We ran ωB97M-V//ωB97X-D3(BJ) on the gas-phase dissociation RhMe(CO)4⁻ → RhMe(CO)3⁻ + CO (remark: not checked against measurements; the ion is at best metastable) and found that its dissociation energy at 0 K is 0.07 eV.
We ran HSE06 on r²SCAN geometries on an O atom (bonded to 1 In, 1 Ga and 2 Zn; 3.26 Å from the defect) at an O vacancy (charge 0; the missing O was bonded to 1 In, 1 Ga and 2 Zn; nearest metals Ga at 1.7 Å, Zn at 1.7 Å, Zn at 1.9 Å, In at 2.8 Å and Ga at 3.5 Å) in amorphous InGaZnO_x (In/Ga/Zn molar ratio 1/3/6) (remark: such values missed their lab check; a learned potential made the glass) and found that its NQCC C_Q for ¹⁷O is -2.39 MHz.
We ran B3LYP-D4/C-PCM with no outer waters on [In(CH₃S)(H₂O)₅]2+ (solvent: water) (distorted octahedral, singlet, ligand bound by 1 thiol S; ligand, in any protonation state: methanethiolate) and found that its highest harmonic frequency is 3804 cm⁻¹.
When an ordered monolayer of the carboxylic acid C7H6O2 (R-COOH → RCOO* + ½ H2, R = phenyl) on pristine TiN(100) (3.2 molecules per square nanometre, with 2 in the computational cell) is calculated with r²SCAN+rVV10 on rev-vdW-DF2 geometries (remark: not checked against measurements), the reaction energy per molecule relative to the uncoated surface and gas-phase molecules (negative = favorable) is -2.80 eV and the work function Φ of the uncoated substrate is 2.79 eV.
When a C atom (in C5H9N2, which has no bond to the surface; bonded to H and 2 N) of reacted 1,3-dimethylimidazol-2-ylidene (turned into C5H9N2 (with H from the slab, with no bond to the surface)) on 4H-SiC(0001):OH (all top Si atoms singly terminated) (coverage 1.02 × 10¹⁴ cm⁻²) is calculated with r²SCAN ΔSCF on r²SCAN+rVV10 geometries (remark: not checked against measurements; an idealized termination; other products may be lower), the core-level C 1s binding-energy shift (relative to C bonded to 2 N in gaseous IMe) is 2.53 eV, the initial-state part of the C 1s shift (relative to C bonded to 2 N in gaseous IMe) is 3.53 eV and the final-state (screening) part of the C 1s shift (relative to C bonded to 2 N in gaseous IMe) is -1.00 eV.
When the H-transfer step from adsorbed CHNH to the Rh(111) surface, CHNH* → HCN* + H* is calculated with rev-vdW-DF2, the dTS(N-H), breaking bond is 1.41 angstrom, the ν_imag of the transition state (magnitude, slab frozen) is 1203 cm⁻¹, the q_ads(TS), net Bader charge is -0.36 e and the ΔE_ZPE‡ for the forward reaction is -0.24 eV.
We ran r²SCAN on HSE06 geometries on interstitial nitrogen in IGZO (P2/m) (Ga and Zn ordered in rows, charge +2, spin 1/2, about Cs symmetry, nucleus: In with 6 O at 2.11 to 2.23 Å, 4.46 Å from the atom with the most spin, mean of 2 alike) and found that its Voronoi spin population of the atom is 0.001 electrons.
We ran ωB97X-D3(BJ) on an intermediate of the gas-phase ligand exchange Cu(hfac)(vtms) + AlH3 → CuH(vtms) + AlH2(hfac) (singlet, with both the old and the new bonds; hfac: hexafluoroacetylacetonate, vtms: vinyltrimethylsilane, SiC5H12) and found that its S − ΣS(free reactants) at 298 K, 1 bar is -156.0 J/(mol K), its Cu···Al separation in the additional bonding contact between the reactants is 2.35 angstrom, its order of the additional copper-aluminum bond between the two reacting species from Mayer analysis is 0.47, its Cu···H separation in the additional bonding contact between the reactants is 1.73 angstrom, its order of the additional copper-hydrogen bond between the two reacting species from Mayer analysis is 0.37 and its Hirshfeld partial charge summed over the first reactant's atoms is 0.12 e.